crystal, space group, method, density of electronic states at εF [per eV per atom]
Pd5Sc, "Cmmm, No. 65", r²SCAN, 0.65
Mg3HfPd4, I4/mmm, r²SCAN, 0.53
Sr2Co12P7, P-6, r²SCAN, 0.25
Rh2Sb, "Fm-3m, No. 225", r²SCAN, 0.40